Simulation summary

| formula | space group | theory | remark | calculated band gap [eV] |
|---|---|---|---|---|
| ZnSnBiSb | R3m | hybrid DFT (HSE06) | - | 0.00 |
| C₁₂H₁₃N₃O₃ | P1̄ | r2SCAN+rVV10 | - | 1.73 |
| EuSeO3 | Pnma | hybrid DFT (HSE06) | - | 1.78 |
| LiPr₂AgO₂Se₂ | P4̄m2 | hybrid DFT (HSE06) | 4f levels left out | 2.85 |
| ZrMo₂O₈ | C2/m | GW (G₀W₀@r2SCAN) | - | 4.85 |
| C20H32Cl2CuN4O12 | P-1 | r2SCAN+rVV10 | - | 1.51 |
| Cu₂AsSe₂S | Cmc2₁ | hybrid DFT (HSE06) | - | 0.00 |
| CaPdF₄ | I4̄m2 | hybrid DFT (HSE06) | - | 4.01 |